Simulation summary

1. titanium selenide TiSe3 (space group P2_1/m, #11), H interstitial defect (H_i): the study of a defect (r²SCAN+rVV10, against HSE06's band edges) defect formation energy E_f (EF at midgap, most favorable chemical potentials) 1.64 eV